Simulation summary

formula, system, functional, Wiberg bond index of the Si–Ge bond to the leaving group, IAO atomic charge at the Si centre [e], charge of the departing Ge atom in the intrinsic atomic orbital basis [e]
the second transition state in the aqueous cleavage of the Si-Ge bond of Si(GeH3)(SiH3)(OH)-GeH3 (a cluster model of SiGe) by HF, "3 further explicit waters, etchant at 1 mol/L, associative path; at this point: Si-Ge breaks", ωB97M-V/SMD//B3LYP-D4, 0.07, 1.13, -0.36